{"formula": "HfO2", "sg": "Pca2_1, orthorhombic", "case": "Mg-Mg pair (Mg_Hf–Mg_Hf)", "xc": "HSE06", "remark": "Mg_Hf–Mg_Hf(-4) may not be converged", "binding energy (positive if they attract) (Mg_Hf(-2) + Mg_Hf(-2) → Mg_Hf–Mg_Hf(-4)) [eV]": -0.67}
{"formula": "BiS2", "sg": "C2/m, monoclinic", "case": "(001) face, S termination above Bi, S and S, from the bulk band edges", "xc": "HSE06", "electron affinity [eV]": 3.77}
{"formula": "Rb2(OH)Br", "sg": "P21/m", "case": "Cl on O's site", "xc": "r²SCAN+rVV10 with HSE06 band edges", "unpaired electrons (charge +1)": 0.00, "unpaired electrons (charge 0)": 1, "unpaired electrons (charge -1)": 0.00}
{"formula": "hexagonal diamond Si", "sg": "P6_3/mmc, hexagonal", "case": "substitutional P dopant (P_Si)", "xc": "r²SCAN with HSE06 band edges", "transition level above valence band (+1/0) [eV]": 0.94, "transition level below conduction band (+1/0) [eV]": 0.03, "expt.": "Si (Fd-3m): defect level above the valence band = 1.056 eV (for P, donor), defect level below the conduction band = 0.044 eV (for P, shallow donor)"}
{"formula": "Cu2Cd0.333Zn0.667GeSe4", "sg": "I-42m, tetragonal", "case": "chemically disordered alloy", "xc": "r²SCAN", "energy of formation [eV/atom]": -0.43}
{"formula": "beta-Li3O4Ta", "case": "Ta antisite on the Li site (Ta_Li), Wyckoff position 8f (0.04, 0.1, 0.13), at the chemical potential limit most favorable to the defect", "xc": "r²SCAN with HSE06 band edges", "remark": "further charges may be stable", "formation energy with Fermi level at valence band top (charge -2) [eV]": 13.33, "formation energy with Fermi level at valence band top (charge -3) [eV]": 19.00, "formation energy with Fermi level at valence band top (charge -4) [eV]": 24.85}
{"formula": "La2PtO2", "sg": "I4/mmm", "case": "(001) surface, ending in half a plane of Pt over La", "xc": "r²SCAN", "surface energy [J/m2]": 0.85}
{"formula": "ordered CdSe0.5S0.5", "sg": "P-4m2, tetragonal", "case": "Se antisite on the Cd site (Se_Cd)", "xc": "HSE06", "remark": "further charges may be stable", "transition level above valence band (+2/+1) [eV]": 0.21, "transition level below conduction band (+2/+1) [eV]": 1.55, "transition level above valence band (+1/0) [eV]": 0.48, "transition level below conduction band (+1/0) [eV]": 1.27}